DFT results

PW91 gives a neutral Ga interstitial in CuPt-ordered Ga2PAs [R3m] (28-atom cell, from the pure elements) (remark: doubtful: it includes the strain energy of another functional's geometry) a defect formation energy of 3.20 eV.